| compound | symmetry | system | theory | remark | result | experiment |
|---|---|---|---|---|---|---|
| rock-salt yttrium monoselenide | - | P = 4.5 GPa | LDA | - | density of states within about 0.2 eV of the Fermi level 0.486 states/eV per atom; mean Fermi velocity 8.569 10⁵ m/s | - |
| In₂Sb₂B₃N₇ | Imm2, no. 44 | - | r²SCAN | - | density 6.264 g/cm³; mean distance to the nearest neighbour 1.849 Å; lattice constant a 2.958 Å; lattice constant b 2.965 Å; lattice constant c 36.49 Å; mean distance from the Sb site to its 4 nearest neighbours 2.301 Å | - |
| calcium tin sulfide (CaSnS₂) | Imma, no. 74 | - | GGA-PBEsol | - | energy relative to the P4/mmm order 25.36 meV/atom | - |
| Ba4Ni | Pm-3m | - | HSE06 | - | lowest optical phonon at the zone centre (negative if imaginary) 49.32 cm⁻¹ | - |
| sulfuric anhydride (SO₃) | P2₁/c, no. 14 | - | DD-RSH-CAM | - | theoretical smallest direct gap 10.79 eV | - |
| RhCo6 | C2/m | - | GGA-PBEsol | - | magnetic moment 1.5 μB/atom | - |
| manganese zinc copper telluride (MnZnCu₂Te₄) | P4̄2m, no. 111 | - | GGA-PBEsol | not the ground state | volume 24 Å³/atom | - |
| TaPd₂In intermetallic | P4/mmm, no. 123 | - | PBEsol+DMFT | - | largest lasting moment of a d shell in the paramagnet 0.009 μB; largest instantaneous moment of a d shell 0.796 μB; mass enhancement of the quasiparticles 1.014 | - |
| manganese germanide (Mn₅Ge) | P6̄2m, no. 189 | - | OFR2 | doubtful: it includes the strain energy of another functional's geometry | formation energy 0.0 eV/atom | - |
| silver gallium ditelluride (AgGaTe₂) | P4̄m2, no. 115 | - | r²SCAN | - | lattice constant a 4.334 Å; lattice constant c 6.534 Å; density 5.856 g/cm³; mean distance to the nearest neighbour 2.691 Å | AgGaTe2 (chalcopyrite, I-42d): density 6.05 g/cm³ (X-ray) |
| Mg₃Al₂SiO₈ | Cm, no. 8 | (010) plane strained biaxially by -0.5% | GGA-PBEsol | - | energy relative to the unstrained cell 0.500 meV/atom; mean in-plane stress, positive in tension -1.351 GPa | - |
| Ga₄Al₄AsPSb₆ | Cm, no. 8 | P = 6 GPa | GGA-PBEsol | - | density of states within about 0.4 eV of the Fermi level 0.056 states/eV per atom | - |
| nickel tantalum chloride (NiTa₂Cl₁₂) | P1̄, no. 2 | - | r²SCAN | doubtful | electron effective mass 3.96 m_e | - |
| Ta₃TiC₂Pb₂ | P3m1, no. 156 | lattice parameters set to Ta₃TiC₂Ge₂ values | GGA-PBEsol | - | density of states within about 0.2 eV of the Fermi level 0.342 states/eV per atom; shear modulus (Hill average) 139.7 GPa; Young's modulus (Hill average) 365.6 GPa; elastic constant C11 445.6 GPa; elastic constant C12 223.1 GPa; elastic constant C13 259.8 GPa | - |
| KYO2 | P63/mmc | at 10 GPa | WC | - | theoretical smallest direct gap 4.291 eV | - |
| Sb₂AsSe₂ | C2/m, no. 12 | - | SOGGA | - | density of states within about 0.2 eV of the Fermi level 0.042 states/eV per atom | - |
| C₆H₆Cl₂N₂O | P1̄, no. 2 | - | r²SCAN+D3(BJ)-ATM | doubtful | hole mass (harmonic mean over directions) 3.017 m_e | - |
| InAl3N3Sb | Cm | - | r²SCAN | - | density of states within about 0.2 eV of the Fermi level 0.209 states/eV per atom | - |
| Pb3SnSe2Te2 | P4/mmm | +0.75% uniaxial strain along [110] | GGA-PBEsol | - | volume 31 Å³/atom | - |
| W₆CoPtNi₄ intermetallic | Amm2, no. 38 | (100) plane strained biaxially by -1.5% | GGA-PBEsol | - | density of states within about 0.4 eV of the Fermi level 0.780 states/eV per atom; energy relative to the unstrained cell 11.89 meV/atom; mean in-plane stress, positive in tension -9.791 GPa | - |
| copper indium gallium telluride (CuInGaTe₄) | P222, no. 16 | - | GGA-PBEsol | - | volume 30 Å³/atom | - |
| elemental selenium (Se) | C222₁, no. 20 | uniaxial [100] strain of +1% | rev-vdW-DF2 | - | lattice constant a 5.438 Å; lattice constant b 8.858 Å; lattice constant c 4.737 Å; density 4.598 g/cm³; mean distance to the nearest neighbour 2.304 Å; shortest distance from Se to its first shell of neighbours 2.304 Å | unstrained Se (phase not stated): density 4.79 g/cm³ (at STP) |
| Al₃CoNi intermetallic | P3m1, no. 156 | - | GGA-PBEsol | - | volume 13 Å³/atom | - |
| Hf₈W intermetallic | I4/mmm, no. 139 | - | rev-vdW-DF2 | - | theoretical band gap 0.0 eV | - |